Calculated properties

Task: estimate the optPBE-vdW result for NaKMg2BiSb in No. 39 (remark: doubtful).
Answer: mh* (harmonic average over directions) 0.197 m_0